Compound, Space group, Case, Functional, Average displacement of first-nearest-neighbor atoms away from the defect site [Å], Largest displacement of a host atom [Å]
Y6GaAs2Se3, C2/m, "neutral Y vacancy (next to 2 As, 1 Ga and 3 Se), 36-atom cell", r²SCAN, 0.015, 0.088
SrNb7O9, P4/mmm, "neutral O vacancy (site 2 of 4), 34-atom cell", r²SCAN, -0.064, 0.068
rhombohedral Ti7Al6, "R-3m, no. 166", "neutral Ti vacancy defect (16-fold site), 52-atom cell", r²SCAN, 0.021, 0.271
cubic AgAuSn, "F-43m, no. 216", "neutral Ag vacancy defect, 24-atom cell", r²SCAN, -0.088, 0.088
orthorhombic CaCoGa4, "Pmma, no. 51", "neutral Ga on the Ca site, 24-atom cell", r²SCAN, -0.049, 0.146
rhombohedral Ta5W2, "R-3m, no. 166", "neutral W on the Ta site (next to 7 Ta and 1 W), 28-atom cell", r²SCAN, -0.033, 0.051
trigonal Sc3Cu2Zn, "P-3m1, no. 164", "neutral Zn on the Cu site (site 1 of 3), 36-atom cell", r²SCAN, 0.036, 0.044
trigonal Sr3TiFe2O9, "P-3m1, no. 164", "neutral O vacancy defect (next to 1 Fe and 1 Ti), 45-atom cell", r²SCAN, 0.117, 0.319
Pt2CuAl3, P-4m2, "neutral Al-on-Pt antisite (next to 6 Al and 2 Cu), 24-atom cell", r²SCAN, 0.053, 0.196
rhombohedral LaYGeSe, "R3m, no. 160", "neutral Ge on the Se site, 28-atom cell", r²SCAN, -0.034, 0.065
trigonal ordered InP0.5As0.5, "P3m1, no. 156", "neutral P vacancy defect (site 3 of 4), 48-atom cell", r²SCAN, -0.282, 0.637
PdTe, R3m, "neutral Te vacancy, 30-atom cell", r²SCAN, 0.050, 0.124
monoclinic In3Ga2P2Sb3, "C2, no. 5", "neutral P on the Sb site (site 1 of 2), 30-atom cell", r²SCAN, -0.201, 0.219
tetragonal K2TiWN4, "I-4, no. 82", "neutral N vacancy defect, 40-atom cell", r²SCAN, -0.284, 1.093
triclinic SrI4, "P-1, no. 2", "neutral I vacancy defect (next to 1 I and 3 Sr), 30-atom cell", HSE, 0.049, 1.046
rhombohedral SrPdF6, "R-3, no. 148", "neutral Sr vacancy defect, 32-atom cell", r²SCAN, 0.045, 0.107